Computed values

formula	symmetry	functional	remark	result	experiment
NaMgF3	I4/mcm	DFT-HSE06	-	calculated band gap E$_g$ 8.9 eV	-
Li2UO4	C2/m	DFT-HSE06	-	calculated band gap E$_g$ 3.8 eV	-
Sb$_5$O$_7$I	#190	r2SCAN+rVV10	-	mass per unit volume 5.62 g/cm³; energy relative to competing phases 11 meV per atom; E$_{coh}$ 4.06 eV/atom	Sb5O7I (phase not stated): density = 5.55 g/cm³
germanium dichloride (GeCl$_2$)	#164	r2SCAN+D4	-	E$_{form}$ -0.9 eV/atom	-
ordered In$_{0.5}$Ga$_{0.5}$N	#33	DFT-r2SCAN	-	highest piezoelectric coupling k² for thickness-longitudinal vibration 3.0 %; maximum longitudinal piezoelectric coefficient d$_{33}$ 5.0 pC/N; highest longitudinal piezoelectric stress constant 1.03 C m⁻²; largest thin-film transverse piezoelectric coefficient e31,f 0.90 C m⁻²; maximum longitudinal piezoelectric voltage coefficient 42.2 mV m/N; highest thin-film figure of merit for energy harvesting (e31,f²/ε) 7.0 GPa	-
TlLiCl$_4$	#82	r2SCAN+rVV10	-	E$_{form}$ -1.3 eV/atom	-
ordered Ba$_{0.5}$Sr$_{0.5}$Pt	#51	DFT-PBEsol	-	intrinsic (phonon-limited) resistivity along the easy transport direction at room temperature 23.49 μΩ·cm; resistivity anisotropy ρ$_{max}$/ρ$_{min}$ 2.33; ρ$_{ph}$(77 K) from Ziman's resistivity formula 7.49 μΩ·cm; phonon-limited (1/ρ)(dρ/dT) at room temperature 0.34 % per K; τ$_{Drude}$(300 K) 24.9 fs; plasma frequency (PBEsol) 2.42 eV	-
Ga$_3$Rb	#119	G0W0 with spin-orbit coupling	-	calculated band gap E$_g$ 0.5 eV	-
MnBeF$_4$	#121	r2SCAN+U	-	cell volume per atom 10 A^3/atom	-
Pd$_2$Ba$_2$Ge	#43	DFT-r2SCAN	-	mean absorption cross section per unit volume of a small sphere in water at wavelengths from 400 to 700 nm 20.8 μm² per μm³	-
RhLaSi$_3$	#107	PBEsol, Reuss's bound at 300 K	-	PBEsol Reuss bulk modulus K$_R$ at room temperature 122 GPa	-
AuKSe	#63	r2SCAN+rVV10	without LO-TO splitting	top zone-centre optical mode 235 cm⁻¹	-
V$_2$ZrO$_6$F$_2$	#164	r2SCAN+rVV10	-	lowest optical phonon frequency -29 cm⁻¹; highest phonon frequency at Γ with the non-analytical term correction 1041 cm⁻¹	-
AlPS4	P222	DFT-HSE06	-	calculated band gap E$_g$ 3.7 eV	-
Ba2CaSi	P4/nmm	linear response in PBEsol	-	electron-phonon mass enhancement parameter λ 0.20	-
NbCO$_4$	#35	DFT-PBE	without LO-TO splitting	top zone-centre optical mode 1659 cm⁻¹	-
MgZnC	F-43m	DFT-r2SCAN	-	mass per unit volume 4.67 g/cm³; energy relative to competing phases 377 meV per atom; E$_{coh}$ 3.30 eV/atom	-
ThGeTe$_4$	#36	rev-vdW-DF2	-	cell volume per atom 33 A^3/atom	-
SrRh2BP	I4mm	r2SCAN+rVV10	-	E$_{form}$ -0.8 eV/atom	-
Zr$_2$HS$_3$Br$_3$	#8	DFT-HSE06	-	calculated minimum direct band gap 3.17 eV	-
HgB$_2$Te$_4$	#82	DFT-r2SCAN	-	cell volume per atom 26 A^3/atom	-
PbCs$_2$GeBr$_6$	#11	DFT-r2SCAN	-	magnetization M 0.0 Bohr magnetons per atom	-
Cd$_4$CsAs$_3$	#123	evGW0 from PBE	-	minimum direct band gap (evGW0) 0.74 eV	-
Na2Ca2I3Br3	R3	DFT-r2SCAN	-	magnetization M 0.0 Bohr magnetons per atom	-
Tl$_3$MgCa$_2$	#123	DFT-r2SCAN	-	hyperbolic window width ΔE 0.00 eV; chroma √(a*² + b*²) 21; CIE 1976 lightness (L*) 86; color coordinate a* 3; b* value 21; lowest plasma energy ħω_p over all polarisations 5.88 eV	-
MgIn2Te3	Immm	r2SCAN+rVV10	-	lowest plasma energy ħω_p over all polarisations 3.50 eV; flat-surface solar absorptance 53 %; −ε$_1$/ε$_2$ at 1064 nm 1.57; reflectivity at 1064 nm 55 %; visible light transmittance of a film 10 nm thick 34 %; reflectance difference between polarizations at 1064 nm 73 points	-
RaNbO3	R-3m	DFT-r2SCAN	-	cell volume per atom 15 A^3/atom	-
OsOCl$_2$	#71	DFT-r2SCAN	-	magnetization M 0.0 Bohr magnetons per atom	-
lanthanum trihydride (LaH$_3$)	#225	r2SCAN+rVV10	-	magnetization M 0.0 Bohr magnetons per atom	-
rhodium(III) oxide (Rh$_2$O$_3$)	#60	G0W0@r2SCAN	-	minimum over k of E$_c$(k) − E$_v$(k) in r2SCAN-based G0W0 1.49 eV; G₀W₀/r²SCAN gap difference E$_g$(direct) − E$_g$(fundamental) 0.01 eV	Rh2O3 (III, Pbca): band gap = 1.2 eV
Pd$_2$Mg$_2$Sr	#139	DFT-r2SCAN	-	r2SCAN square-wire resistivity ρ (w = 8 nm, T = 300 K) 17.6 μΩ·cm	-
CsGaI4	I-4	DFT-PBEsol	-	mass per unit volume 4.52 g/cm³	-